DFT results

We ran ωB97X-D3(BJ) on ZrCl4 + GeH3 → ZrCl3 + GeH3Cl (abstraction, gas phase) and found that its partial atomic charge (Hirshfeld) on Zr in product 1 is 0.58 e, its Ge-Cl bond length in the second product (bond formed by the reaction) is 2.15 Å, its Ge–Cl Mayer bond order in the second product (new bond) is 1.01 and its Hirshfeld charge of the germanium atom in the second product is 0.33 e.